With ωB97M-V/C-PCM//B3LYP-D4, we obtain for the aqueous cleavage of the Si-O bond of Si(OH)3-OSi(OH)3 (a cluster model of SiO2) by OH⁻ (3 further explicit waters, etchant at 1 mol/L, an alternative to the lowest path found, associative path) (remark: this method missed its lab check) a Gibbs energy barrier at 25 °C (largest rise from the reactants or any minimum reached first) of 58.2 kJ/mol. Calculations on the aqueous cleavage of the Si-O bond of Si(OH)3-OH by NH2OH (by its O) (explicit solvation by 3 further H2O, 1 mol dm⁻³ etchant, associative mechanism as an alternative to the lowest route found) with PBE0-D3(BJ)/SMD//B3LYP-D4 (remark: this method missed its lab check; a structure keeps a stray imaginary mode) yield a Gibbs energy barrier at 25 °C (largest rise from the reactants or any minimum reached first) of 73.4 kJ/mol. Calculations on the aqueous cleavage of the Si-O bond of Si(OSi(OH)3)2(OH)-OSi(OH)3 (a cluster model of SiO2) by acid hydrolysis with H3O⁺ (3 additional explicit water molecules, 1 M etchant, associative mechanism) with r²SCAN-D4/SMD//B3LYP-D4 (remark: this method missed its lab check; probably too high, as the hydronium must stay beside the bond) yield a Gibbs energy barrier at 25 °C (largest rise from the reactants or any minimum reached first) of 91.4 kJ/mol and a log10 of the Eyring rate per bond in s⁻¹ (25 °C, 1 mol/L of etchant) of -3.2. With ωB97M-V/C-PCM//B3LYP-D4, we obtain for H3PO4-assisted aqueous Si–N bond hydrolysis at Si(OH)2-NH in the cyclic silicon nitride cluster model Si(OH)2NH(SiH2NH)3 (3 additional explicit water molecules, 1 M etchant, associative mechanism) (remark: this method missed its lab check; ωB97M-V's Si-N barriers are far below those from measured etch rates) a Gibbs energy barrier at 25 °C (largest rise from the reactants or any minimum reached first) of 65.2 kJ/mol and a log10 of the Eyring rate per bond in s⁻¹ (25 °C, 1 mol/L of etchant) of 1.4. Calculations on the aqueous cleavage of the Si-Si bond of SiHF-Si on an edge of a ten-atom cage cut from silicon and capped with H, as on a (100) face (a cluster model of silicon) by HF2⁻ (3 further explicit waters, etchant at 1 mol/L, associative path) with ωB97M-V/C-PCM//B3LYP-D4 (remark: this method missed its lab check; B3LYP-D4 and ωB97M-V disagree, so the saddle may be misplaced) yield a Gibbs energy barrier at 25 °C (largest rise from the reactants or any minimum reached first) of 65.8 kJ/mol and a log10 of the Eyring rate per bond in s⁻¹ (25 °C, 1 mol/L of etchant) of 1.3. With r²SCAN-D4/SMD//B3LYP-D4, we obtain for Si-C bond breaking by acid hydrolysis (H3O⁺, aqueous) in the Si(CH3)3-CH3 cluster model of a low-dielectric-constant organosilicate (with 3 extra explicit water molecules and 1 M etchant, via a direct route with no adduct, other than the lowest route identified) (remark: this method missed its lab check; probably too high, as the hydronium must stay beside the bond) a Gibbs energy barrier at 25 °C (largest rise from the reactants or any minimum reached first) of 151.9 kJ/mol. With r²SCAN-D4/SMD//B3LYP-D4, we obtain for attack by HF(aq) on the SiON model cluster Si(OSiH3)3-NHSiH3 with rupture of the Si–N bond (3 additional explicit water molecules, 1 M etchant, associative mechanism) (remark: this method missed its lab check; ωB97M-V's Si-N barriers are far below those from measured etch rates) a Gibbs energy barrier at 25 °C (largest rise from the reactants or any minimum reached first) of 51.5 kJ/mol and a log10 of the Eyring rate per bond in s⁻¹ (25 °C, 1 mol/L of etchant) of 3.8. With r²SCAN-D4/SMD//B3LYP-D4, we obtain for bond-breaking attack by aqueous F⁻ on the Si–O bond of the Al-silicate model cluster Si(OH)3–OAl(OH)2(H2O) (explicit solvation by 3 further H2O, 1 mol dm⁻³ etchant, associative mechanism as an alternative to the lowest route found) (remark: this method missed its lab check; the metal has fewer neighbors than in many solids, so may react far more easily than its film; the metal may hold too few waters; forms with a further bridge, which can be much lower, were left out) a Gibbs energy barrier at 25 °C (largest rise from the reactants or any minimum reached first) of 61.8 kJ/mol. With ωB97M-V/C-PCM//B3LYP-D4, we obtain for the aqueous oxidation of the Si-Si bond of Si(GeH3)(SiH3)(OH)-SiH3 (a cluster model of SiGe) by HO2⁻ (3 additional explicit water molecules, 1 M etchant, stepwise oxidation) (remark: this method missed its lab check) a Gibbs energy barrier at 25 °C (largest rise from the reactants or any minimum reached first) of 27.4 kJ/mol and a log10 of the Eyring rate per bond in s⁻¹ (25 °C, 1 mol/L of etchant) of 8.0. With ωB97M-V/C-PCM//B3LYP-D4, we obtain for the attack of HCl(aq) that breaks the Si–N bond of Si(OH)3-NHSiH3 (a cluster representing silicon nitride) (3 extra explicit H2O, preassociated etchant at 1 mol/L, alternative to the lowest path found, direct route, no adduct) (remark: this method missed its lab check; ωB97M-V's Si-N barriers are far below those from measured etch rates) a Gibbs energy barrier at 25 °C (largest rise from the reactants or any minimum reached first) of 45.9 kJ/mol. Calculations on Si-Ge bond breaking by acid hydrolysis (H3O⁺, aqueous) in the Si(GeH3)(OH)2-GeH3 cluster model of SiGe (explicit solvation by 3 extra waters, 1 molar etchant, direct channel, not via an adduct) with PBE0-D3(BJ)/SMD//B3LYP-D4 (remark: this method missed its lab check; probably too high, as the hydronium must stay beside the bond; ωB97M-V's barriers for Ge and SiGe are far above those from measured etch rates) yield a Gibbs energy barrier at 25 °C (largest rise from the reactants or any minimum reached first) of 122.0 kJ/mol and a log10 of the Eyring rate per bond in s⁻¹ (25 °C, 1 mol/L of etchant) of -8.6. Calculations on the hydrolysis of the Si–C bond in Si(OH)2F-CH2SiH3 (a cluster model of SiC or SiCO) by water in aqueous solution (associative reaction in pure water with 3 more waters included explicitly) with ωB97M-V/C-PCM//B3LYP-D4 (remark: this method missed its lab check) yield a Gibbs energy barrier at 25 °C (largest rise from the reactants or any minimum reached first) of 176.5 kJ/mol and a log10 of the Eyring rate per bond in s⁻¹ (25 °C, in pure water) of -18.1. With ωB97M-V/C-PCM//B3LYP-D4, we obtain for the reaction of HF with GeCl3–OGeH3 (model compound for GeO2) that cleaves the Ge–O linkage in aqueous solution (3 additional explicit water molecules, 1 M etchant, associative mechanism) (remark: this method missed its lab check) a Gibbs energy barrier at 25 °C (largest rise from the reactants or any minimum reached first) of 47.8 kJ/mol and a log10 of the Eyring rate per bond in s⁻¹ (25 °C, 1 mol/L of etchant) of 4.4. With ωB97M-V/SMD//B3LYP-D4, we obtain for the reaction of HF with Si(CH3)(OH)2–NHSiH3 (model compound for SiCN) that cleaves the Si–N linkage in aqueous solution (3 additional explicit water molecules, 1 M etchant, associative mechanism) (remark: this method missed its lab check; ωB97M-V's Si-N barriers are far below those from measured etch rates) a Gibbs energy barrier at 25 °C (largest rise from the reactants or any minimum reached first) of 49.1 kJ/mol, a log10 of the Eyring rate per bond in s⁻¹ (25 °C, 1 mol/L of etchant) of 4.2 and a log10 of the second-order Eyring rate constant per bond in L mol⁻¹ s⁻¹ (25 °C, dilute limit) of 4.2. Calculations on Ge-Ge bond cleavage by aqueous HF in the Ge(GeH3)(SiH3)(OH)-GeH3 cluster model of SiGe (explicit solvation by 3 extra waters, 1 molar etchant, direct channel, not via an adduct) with r²SCAN-D4/SMD//B3LYP-D4 (remark: this method missed its lab check; ωB97M-V's barriers for Ge and SiGe are far above those from measured etch rates) yield a Gibbs energy barrier at 25 °C (largest rise from the reactants or any minimum reached first) of 126.4 kJ/mol and a log10 of the Eyring rate per bond in s⁻¹ (25 °C, 1 mol/L of etchant) of -9.4. Calculations on OH⁻-mediated Si–N bond breaking in the Si(OH)3-N(SiH3)2 cluster model of silicon nitride in water (3 additional explicit water molecules, 1 M etchant, associative mechanism) with PBE0-D3(BJ)/SMD//B3LYP-D4 (remark: this method missed its lab check; ωB97M-V's Si-N barriers are far below those from measured etch rates) yield a Gibbs energy barrier at 25 °C (largest rise from the reactants or any minimum reached first) of 75.4 kJ/mol and a log10 of the Eyring rate per bond in s⁻¹ (25 °C, 1 mol/L of etchant) of -0.4. With r²SCAN-D4/SMD//B3LYP-D4, we obtain for the aqueous reaction of water with the SnO2 model cluster Sn(OH)3-OSn(OH)3 that breaks the Sn–O bond (hydrolysis in pure H₂O, 2 explicit waters in addition to the reactants) (remark: this method missed its lab check; rough, as its top isn't a saddle; the metal has fewer neighbors than in many solids, so may react far more easily than its film; the metal may hold too few waters; ωB97M-V's barriers on metals are below measured ones; forms with a further bridge, which can be much lower, were left out) a Gibbs energy barrier at 25 °C (largest rise from the reactants or any minimum reached first) of 41.0 kJ/mol and a log10 of the Eyring rate per bond in s⁻¹ (25 °C, in pure water) of 5.6. With DLPNO-CCSD(T)/CBS//B3LYP-D4 plus ωB97M-V/SMD solvation, we obtain for wet-chemical Si-Si bond oxidation by aqueous peracetic acid in a Si(OH)3-SiH3 cluster representing silicon (3 additional explicit water molecules, 1 M etchant, stepwise oxidation) (remark: this method missed its lab check) a Gibbs energy barrier at 25 °C (largest rise from the reactants or any minimum reached first) of 94.6 kJ/mol and a log10 of the Eyring rate per bond in s⁻¹ (25 °C, 1 mol/L of etchant) of -3.8. Calculations on the aqueous cleavage of the Si-O bond of SiF3-OSi(OH)3 (a cluster model of SiO2) by two HF (3 further explicit waters, etchant at 1 mol/L, its parts already together, associative path) with PBE0-D3(BJ)/SMD//B3LYP-D4 (remark: this method missed its lab check) yield a Gibbs energy barrier at 25 °C (largest rise from the reactants or any minimum reached first) of 40.8 kJ/mol and a log10 of the Eyring rate per bond in s⁻¹ (25 °C, 1 mol/L of preassociated etchant) of 5.6. Calculations on aqueous-phase scission of the hafnium–oxygen bond in Hf(OH)3-OHf(OH)3 (a molecular model for HfO2) by H2O2 (whose oxygen–oxygen bond stays intact) (3 additional explicit waters, etchant concentration 1 mol L⁻¹, via initial coordination of the entering ligand to the metal, not the lowest route located) with ωB97M-V/SMD//B3LYP-D4 (remark: this method missed its lab check; the metal has fewer neighbors than in many solids, so may react far more easily than its film; the metal may hold too few waters; ωB97M-V's barriers on metals are below measured ones; forms with a further bridge, which can be much lower, were left out) yield a Gibbs energy barrier at 25 °C (largest rise from the reactants or any minimum reached first) of 68.5 kJ/mol. Calculations on the aqueous reaction of water with the SiCN model cluster Si(OH)3-NHCH3 that breaks the Si–N bond (associative reaction in pure water with 3 more waters included explicitly) with ωB97M-V/C-PCM//B3LYP-D4 (remark: this method missed its lab check; ωB97M-V's Si-N barriers are far below those from measured etch rates) yield a Gibbs energy barrier at 25 °C (largest rise from the reactants or any minimum reached first) of 52.4 kJ/mol and a log10 of the Eyring rate per bond in s⁻¹ (25 °C, in pure water) of 3.6. Calculations on the nucleophilic cleavage by F⁻ of the Si–N bond in the Si(NH2)2(OH)-NHSiH3 cluster model of Si3N4 in aqueous media (3 additional explicit water molecules, 1 M etchant, associative mechanism) with DLPNO-CCSD(T)/CBS//B3LYP-D4 plus ωB97M-V/SMD solvation (remark: this method missed its lab check; ωB97M-V's Si-N barriers are far below those from measured etch rates) yield a Gibbs energy barrier at 25 °C (largest rise from the reactants or any minimum reached first) of 75.2 kJ/mol and a log10 of the Eyring rate per bond in s⁻¹ (25 °C, 1 mol/L of etchant) of -0.4. With ωB97M-V/SMD//B3LYP-D4, we obtain for the cleavage of the Si–N bond by aqueous HF2⁻ in the Si(NH2)3-NHBH2 cluster model of SiBN (3 additional explicit water molecules, 1 M etchant, associative mechanism) (remark: this method missed its lab check; probably overstates the barrier, as another protonated group would leave first; a lower path may exist; ωB97M-V's Si-N barriers are far below those from measured etch rates) a Gibbs energy barrier at 25 °C (largest rise from the reactants or any minimum reached first) of 88.8 kJ/mol, a log10 of the Eyring rate per bond in s⁻¹ (25 °C, 1 mol/L of etchant) of -2.8 and a log10 of the second-order Eyring rate constant per bond in L mol⁻¹ s⁻¹ (25 °C, dilute limit) of 0.8. With PBE0-D3(BJ)/SMD//B3LYP-D4, we obtain for the aqueous cleavage of the Si-O bond of Si(OSiH3)2(CH3)-OSiH3 (a cluster model of a low-k organosilicate) by OH⁻ with N(CH3)4⁺ (3 further explicit waters, etchant at 1 mol/L, its parts already together, associative path) (remark: this method missed its lab check) a Gibbs energy barrier at 25 °C (largest rise from the reactants or any minimum reached first) of 59.9 kJ/mol and a log10 of the Eyring rate per bond in s⁻¹ (25 °C, 1 mol/L of preassociated etchant) of 2.3.